First-principles data

clean m-HfO2(-111), surface O atom (bonded to 3 Hf, and to Zr of the adsorbate; 0.4 Å below the adsorbate-free surface's top heavy atom) beside intact adsorbed Zr(NMe2)4, adsorbed at a surface density of 0.76 × 10¹⁴ per cm² by PBEsol ΔSCF on r²SCAN+rVV10 geometries (remark: its lab check passed, but had no case like this) → O 1s binding energy (referenced to the vacuum level of the adsorbate-free surface, calibrated to one measured line) 535.39 eV, XPS chemical shift of O 1s from the substrate component -0.27 eV